Relaxed structures from a DFT study of one Kr atom in amorphous InGaZnO4

They can include metastable forms, forms that only their symmetry keeps from distorting, and reference structures, such as a clean host or a free molecule. Many lattices were held, and may come from another functional. Learned potentials proposed many of the starting structures, and made any amorphous part.

A cell of the film (15 Ga, 15 In, 60 O and 15 Zn atoms), relaxed in r2SCAN+rVV10:
105
Lattice="10.6011 -0.0591 0.396 -0.0658 11.1756 0.1411 0.3938 0.1382 10.859" pbc="T T T"
Zn 2.362 9.023 0.49
O 0.215 2.738 0.568
Ga 9.201 3.643 0.795
In 9.801 7.108 0.941
Ga 0.673 0.97 1.082
O 6.007 4.608 1.136
O 3.466 7.359 1.153
Zn 5.8 2.657 1.329
O 9.312 9.183 1.263
Zn 2.319 5.813 1.439
O 7.436 1.585 1.567
Zn 3.091 2.579 1.56
O 4.467 11 1.718
Zn 6.421 11.1 1.703
Ga 6.749 7.882 1.888
O 8.079 6.662 2.02
O 0.494 6.399 2.08
O 1.957 1.147 2.43
O 9.85 0.382 2.453
O 2.312 4.191 2.522
O 2.22 9.253 2.508
O 8.837 3.859 2.601
O 6.967 9.534 2.667
O 4.574 2.477 2.759
In 6.984 5.095 2.902
Ga 3.796 7.979 2.909
Ga 8.95 9.925 2.941
In 0.283 4.46 3.027
O 5.507 7.101 3.025
Ga 3.146 10.878 3.004
In 8.577 1.739 3.413
In 0.873 7.86 3.616
Zn 3.796 3.893 3.874
O 2.79 6.813 3.958
O 4.344 9.478 4.035
O 9.635 8.667 4.099
O 10.538 2.545 4.37
O 7.999 10.929 4.408
Ga 1.419 1.588 4.502
O 5.384 4.79 4.501
Ga 6.177 10.062 4.452
O 2.648 0.154 4.654
O 7.771 5.618 4.799
O 0.396 5.745 4.779
In 5.629 6.904 5.128
O 7.875 2.534 5.194
O 2.733 2.8 5.207
O 5.769 0.344 5.356
O 6.696 8.638 5.505
Zn 8.562 9.21 5.647
Zn 2.967 9.496 5.627
O 1.354 8.417 5.692
Ga 9.287 5.818 5.783
In 4.091 1.27 6.024
In 6.734 4.065 6.037
In 2.183 6.44 6.015
O 0.543 1.545 6.339
Zn 9.579 2.639 6.319
Zn 7.183 1.044 6.381
O 4.082 7.538 6.478
O 8.97 7.341 6.764
Zn 1.977 3.209 7.028
O 9.043 4.401 6.99
O 6.199 5.951 7.036
O 5.653 2.608 7.084
O 3.204 4.909 7.054
O 9.397 10.05 7.093
O 3.657 10.468 7.188
O 8.467 1.398 7.73
O 0.845 6.609 7.827
Ga 7.493 7.056 7.838
In 10.576 8.462 7.789
Ga 10.127 0.31 7.87
O 3.188 1.846 7.902
Ga 4.499 5.877 7.928
In 4.686 8.954 8.105
O 0.889 10.225 8.307
O 6.721 8.65 8.354
O 0.873 3.619 8.534
In 9.94 5.003 8.853
In 2.525 11.272 8.949
In 4.688 2.929 8.994
O 4.004 7.241 9.111
O 8.163 6.1 9.219
O 5.29 4.903 9.381
Zn 2.02 6.827 9.411
O 9.379 8.611 9.674
O 9.901 0.442 9.785
In 8.07 1.423 9.871
O 3.957 10.015 9.892
Ga 7.61 9.045 9.96
O 8.566 3.457 10.159
Ga 1.762 3.721 10.153
Zn 7.12 4.881 10.224
O 5.981 1.919 10.274
O 1.245 8.307 10.415
Zn 5.184 0.117 10.524
O 3.182 2.538 10.511
O 2.574 5.32 10.463
Ga 10.595 9.934 10.537
O 7.08 10.707 10.555
Zn 5.051 6.64 10.733
O 10.35 5.328 10.933
O 1.553 11.011 10.879
O 6.544 7.941 11.027
